Task: estimate the DFT-r2SCAN result for the point defect Ta_Ga in CuAu-ordered Ga0.5Al0.5As (P-4m2, #115) (atomically ordered alloy).
Answer: shortest Ta–As separation, defect charge +2 2.49 Å, off-center displacement of Ta (charge state +2) 0.03 Å, shortest Ta–As separation, defect charge +1 2.51 Å, off-center displacement of Ta (charge state +1) 0.02 Å, shortest Ta–As separation, defect charge 0 2.54 Å and off-center displacement of Ta (charge state 0) 0.02 Å